Calculated properties

## PbCl2-type BaCl₂ (001), 4.7 Å slab
r2SCAN results
average nearest-neighbour interatomic distance: 3.042 angstrom
film thickness measured between the outermost atomic centers: 3.101 angstrom
shortest interatomic distance d_min: 3.034 angstrom

## α-CsCl (110), 14.4 Å slab
PBEsol results
electron affinity (EA): 0.96 eV

## CsK₃Br₄ (Im3̄m, #229), Se_Br, doped with 12.5% selenium
PBE results
lattice parameter a: 8.286 angstrom
doped-site bond distance d_avg, averaged over the 8 nearest neighbours: 3.596 angstrom
relative variation of the volume per atom: -0.192 %

## orthorhombic PdS₂ (Pbca, #61), two-dimensional (2D) nanosheet, 2 monolayers
rev-vdW-DF2 results
calculated lowest direct bandgap: 1.246 eV

## KMgAs (100) (P4/nmm, #129), 9.2 Å slab
PBE results
average nearest-neighbour interatomic distance: 2.882 angstrom
film thickness measured between the outermost atomic centers: 7.078 angstrom
shortest interatomic distance d_min: 2.588 angstrom

## α-Na₂MoO₄
PBEsol results
average high-frequency dielectric constant: 2.940
zero-frequency electronic refractive index (directional average): 1.715
ne − no: 0.000
experiment: refractive index 1.714

## MgTaN₂ (110) (P4/mmm, #123), 8.7 Å slab
PBEsol results
surface energy γ: 1.38 J/m²

## Al4BSb5 (Imm2), (100) surface, 6.3 Å film
PET-MAD-S 1.6+D3(BJ) (machine-learned potential) results
surface energy γ: 0.80 J/m²

## B₂PN, two-dimensional (2D) nanosheet
PBE results
max. Γ phonon freq. (computed cell): 1230 cm^-1

## SrCo₂As₂ (101) (I4/mmm, #139), 7.5 Å slab
r2SCAN results
remark: doubtful
electronic density of states near the Fermi level (within about 0.2 eV): 0.552 states/eV per atom
spin polarisation near the Fermi level: -45.28 %
largest atomic spin magnetic moment: 1.184 μ_B

## NbRuCoAl (P4mm), (110) surface, 6.5 Å film
r2SCAN results
remark: doubtful
electronic density of states near the Fermi level (within about 0.2 eV): 0.520 states/eV per atom

## HfZrS4 (P2/m), sheet, 1 layer
HSE06@PBE results
calculated VBM–CBM gap: 2.04 eV

## Cd₃ZnS₂Te₂ (Cmm2, #35), Au_Zn, 1 in every 4 substituted
MACE-MPA-0 (machine-learned potential) results
substitution energy: 1.39 eV

## SiGe₇ (P4̄3m, #215), Va_Ge× (next to 4 Ge), 64-site supercell, μ_Ge at the Ge-rich limit
r2SCAN results
remark: doubtful: it includes the strain energy of another functional's geometry
ΔEf: 3.05 eV

## AlAs, (110)-oriented film, t ≈ 14 Å, outermost As atoms replaced with P
PBEsol results
average nearest-neighbour interatomic distance: 2.408 angstrom
thickness between the outermost atoms: 12.18 angstrom
nearest-neighbour separation between a substitutional atom and the host film: 2.355 angstrom

## ZnGa2S4 (I-42m), (101) surface, 18.6 Å film
r2SCAN results
remark: doubtful: it includes the strain energy of another functional's geometry
surface energy γ: 0.63 J/m²

## In₅NAs₄ (112̄0) (R3m, #160), 6.3 Å slab
PBE results
surface energy γ: 0.39 J/m²

## CoAg (112̄0) (P6̄m2, #187), 4.1 Å slab
PBE results
surface energy γ: 1.16 J/m²

## TaWS₄ (P6̄m2, #187), Nb_Ta, (0001)-oriented, in-plane biaxial strain of +1%, 1 of 4 sites doped
PBE results
electronic density of states near the Fermi level (within about 0.4 eV): 0.332 states/eV per atom

## AuAg (P6̄m2, #187)
AM05 results
Fermi velocity averaged over the Fermi surface: 12.46 10⁵ m/s

## HfPtSi (F4̄3m, #216)
r2SCAN+D3(BJ)-ATM results
calculated widest band gap in the vicinity of the Fermi level: 1.466 eV
calculated highest occupied to lowest unoccupied eigenvalue gap: 1.466 eV

## MgRuSn₄ (I4/mcm, #140), Cd_Mg, 1 in every 4 substituted
PBE results
remark: doubtful
electronic density of states near the Fermi level (within about 0.4 eV): 0.252 states/eV per atom

## cubic perovskite LiSrH₃
PBEsol results
lattice parameter a: 3.758 angstrom
experiment: a = 3.833 Å (inverse cubic perovskite, 298 K, XRD)

## RbScO₂ (112̄0) (R3̄m, #166), 9.6 Å slab
PBE results
remark: doubtful: it includes the strain energy of another functional's geometry
surface energy γ: 0.59 J/m²

## CdIn₃ (0001) (P6₃/mmc, #194), 13.5 Å slab
PBE+D3(BJ) results
remark: doubtful
total DOS at the Fermi energy: 0.469 states/eV per atom

## ScBi₂FeO₆ (R3, #146)
PBE results
largest atomic spin magnetic moment: 3.951 μ_B

## Si₅C₃ (P3m1, #156)
PBE results
electronic density of states near the Fermi level (within about 0.4 eV): 0.178 states/eV per atom

## BaCdPF (100) (P4/nmm, #129), 8.7 Å slab
PBEsol results
ionization energy: 3.65 eV

## Li₂TaNbO₆ (R3, #146), Va_Ta×, pure-element reservoirs, 40-atom supercell
MACE-MPA-0 (machine-learned potential) results
ΔEf: 14.60 eV

## Na₃HF₂ (100) (C2/m, #12), 15.1 Å slab
PBE results
film thickness measured between the outermost atomic centers: 13.41 angstrom
shortest interatomic distance d_min: 2.248 angstrom

## monoclinic Ga₂O₃ (100), 17.9 Å slab
PBE results
remark: doubtful: it includes the strain energy of another functional's geometry
surface energy γ: 0.48 J/m²

## TaWGe2Si2 (C2/m), (100) surface, 4.1 Å film
MACE-MPA-0 (machine-learned potential) results
surface energy γ: 1.48 J/m²